DFT results

According to r²SCAN+rVV10//rev-vdW-DF2, the reaction Ga2Cl4H2(cr) = Ga2Cl4H2(g) (molecular crystal in the C2/c structure, primitive cell of 2 formula units) (remark: the same calculation in rev-vdW-DF2 missed its lab check on differences between like compounds) has a sublimation energy at 0 K without ZPE of 87.4 kJ/mol and an enthalpy of sublimation at 298 K of 82.3 kJ/mol.